First-principles data

Within r²SCAN, Sr2RuSnO6 [P4/mmm, no. 123] (remark: doubtful: it includes the strain energy of another functional's geometry) is found to have a formation energy of -2.21 eV/atom. GeCO4 [F-43m, no. 216] was studied in GGA-PBEsol, where its formation energy equals -1.08 eV/atom. Within PET-OMat-S (machine-learned potential), NiCd4 [Im-3m, no. 229] is found to have a formation energy of -0.01 eV/atom. Within WC, a sheet of SnZnSeTe (remark: doubtful: it includes the strain energy of another functional's geometry) is found to have a formation energy of -0.23 eV/atom. Within GGA-PBEsol, ZnB4In [Pmmm, no. 47] is found to have a formation energy of 0.44 eV/atom. Within LDA, MgZnO2 [Pmn21] is found to have a formation energy of -2.17 eV/atom. Within PBE+U, Eu5AgSn3 [P6_3/mcm, no. 193] is found to have a formation energy of -0.51 eV/atom. Within GGA-PBE, BaSrF4 [P4/mmm, no. 123] is found to have a formation energy of -3.91 eV/atom. Pb3C2Ge [Imm2, no. 44] was studied in rev-vdW-DF2, where its formation energy equals 1.14 eV/atom. Within GGA-PBE, La2RuAlO6 [P4/mmm, no. 123] (remark: doubtful: it includes the strain energy of another functional's geometry) is found to have a formation energy of -2.55 eV/atom. Within LDA, WSe3 [P-421m] (remark: doubtful: it includes the strain energy of another functional's geometry) is found to have a formation energy of 0.25 eV/atom. Al3P2As [P3m1] was studied in MACE-MPA-0 (machine-learned potential), where its formation energy equals -0.58 eV/atom. Within rev-vdW-DF2, GaB3N2P2 [P-6m2] is found to have a formation energy of 0.11 eV/atom. A sheet of SnPbSeTe was studied in rev-vdW-DF2, where its formation energy equals -0.32 eV/atom. MnFeCo6 [P4/mmm] was studied in optB86b-vdW, where its formation energy equals 0.05 eV/atom. α-cristobalite SiO2 [P41212] was studied in MACE-MPA-0 (machine-learned potential), where its formation energy equals -2.98 eV/atom. When it is measured, the formation enthalpy is -906 kJ/mol (α-cristobalite, 298 K).